First-principles data

We ran r²SCAN on AsPSn2 (#38) (remark: metallic, and in good metals electrons carry most of the heat) and found that its B/G is 1.67, its longitudinal sound velocity is 4.32 km s⁻¹, its transverse sound velocity is 2.49 km s⁻¹, its Debye velocity is 2.77 km s⁻¹, its Debye temperature is 287 K and its amorphous limit of the lattice thermal conductivity is 0.63 W/m-K.

We ran r²SCAN on Ba4N4Ti (#2) and found that its B/G is 3.23, its longitudinal sound velocity is 3.77 km s⁻¹, its transverse sound velocity is 1.76 km s⁻¹, its Debye velocity is 1.99 km s⁻¹, its Debye temperature is 214 K and its amorphous limit of the lattice thermal conductivity is 0.53 W/m-K.

When Mg4Sn3 (#71) is calculated with r²SCAN (remark: metallic, and in good metals electrons carry most of the heat), the B/G is 4.23, the longitudinal sound velocity is 3.75 km s⁻¹, the transverse sound velocity is 1.59 km s⁻¹, the Debye velocity is 1.80 km s⁻¹, the Debye temperature is 187 K and the amorphous limit of the lattice thermal conductivity is 0.47 W/m-K.

We ran r²SCAN+rVV10 on Ba2Bi4Mg2Th (#12) and found that its B/G is 1.71, its longitudinal sound velocity is 3.10 km s⁻¹, its transverse sound velocity is 1.77 km s⁻¹, its Debye velocity is 1.97 km s⁻¹, its Debye temperature is 179 K and its amorphous limit of the lattice thermal conductivity is 0.35 W/m-K.

When Ag4InSc5 (#123) is calculated with r²SCAN (remark: metallic, and in good metals electrons carry most of the heat), the B/G is 2.42, the longitudinal sound velocity is 4.60 km s⁻¹, the transverse sound velocity is 2.37 km s⁻¹, the Debye velocity is 2.66 km s⁻¹, the Debye temperature is 289 K and the amorphous limit of the lattice thermal conductivity is 0.70 W/m-K.

We ran r²SCAN+rVV10 on C15H19ClO3 (#2) and found that its B/G is 2.29, its longitudinal sound velocity is 3.35 km s⁻¹, its transverse sound velocity is 1.76 km s⁻¹, its Debye velocity is 1.97 km s⁻¹, its Debye temperature is 278 K and its amorphous limit of the lattice thermal conductivity is 0.86 W/m-K.

When GeSiON2 (P21) is calculated with r²SCAN, the B/G is 1.27, the longitudinal sound velocity is 7.53 km s⁻¹, the transverse sound velocity is 4.67 km s⁻¹, the Debye velocity is 5.15 km s⁻¹, the Debye temperature is 655 K and the amorphous limit of the lattice thermal conductivity is 1.7 W/m-K.

When AuLu2 (#62) is calculated with r²SCAN (remark: metallic, and in good metals electrons carry most of the heat), the B/G is 2.39, the longitudinal sound velocity is 3.16 km s⁻¹, the transverse sound velocity is 1.64 km s⁻¹, the Debye velocity is 1.83 km s⁻¹, the Debye temperature is 189 K and the amorphous limit of the lattice thermal conductivity is 0.43 W/m-K.

When CoPdY3 (#11) is calculated with r²SCAN (remark: metallic, and in good metals electrons carry most of the heat), the B/G is 2.98, the longitudinal sound velocity is 3.76 km s⁻¹, the transverse sound velocity is 1.81 km s⁻¹, the Debye velocity is 2.04 km s⁻¹, the Debye temperature is 210 K and the amorphous limit of the lattice thermal conductivity is 0.49 W/m-K.

We ran r²SCAN on Co24Ni5 (#217) (remark: metallic, and in good metals electrons carry most of the heat) and found that its B/G is 3.48, its longitudinal sound velocity is 5.70 km s⁻¹, its transverse sound velocity is 2.60 km s⁻¹, its Debye velocity is 2.93 km s⁻¹, its Debye temperature is 394 K and its amorphous limit of the lattice thermal conductivity is 1.2 W/m-K.

We ran r²SCAN on Cu3La7O16SrZn (#1) and found that its B/G is 2.00, its longitudinal sound velocity is 5.67 km s⁻¹, its transverse sound velocity is 3.11 km s⁻¹, its Debye velocity is 3.47 km s⁻¹, its Debye temperature is 433 K and its amorphous limit of the lattice thermal conductivity is 1.2 W/m-K.

When Pt3Se4 (R-3m) is calculated with r²SCAN+rVV10 (remark: metallic, and in good metals electrons carry most of the heat), the B/G is 1.91, the longitudinal sound velocity is 3.29 km s⁻¹, the transverse sound velocity is 1.82 km s⁻¹, the Debye velocity is 2.03 km s⁻¹, the Debye temperature is 223 K and the amorphous limit of the lattice thermal conductivity is 0.52 W/m-K.